Calculated properties

Task: estimate the r²SCAN result for Mn2FeB6 (P63/mmc) (remark: the magnetic order is undecided).
Answer: magnetic moment per atom 0.00 μ_B/atom